First-principles data

Compound  Space group  Case  Method  Formation energy at the VBM for charge state +2 [eV]
Hf3ZrO8  P-1  interstitial O, in the growth that favours it most  r²SCAN with HSE06 band edges  1.05